Q: What does r2SCAN molecular dynamics give for the recoil ejection of SiF from the surface of Si(100)-(2×1), with one Cl on each dimer atom, then modified (Cl replaced by F: 0.8 per nm²) (kick along the outward normal to the group SiF as a whole, which has 3 Si-Si bonds to the surface and whose Si lies 1.95 Å below the highest atom, 1.18 nm² cell at 0 K, one trajectory after a recoil of 8.288 eV)?
A: The E_kin,⊥(SiF) at t = 105.31 fs is 1.13 eV and the E_kin,⊥(SiF) at t = 128.18 fs is 0.94 eV.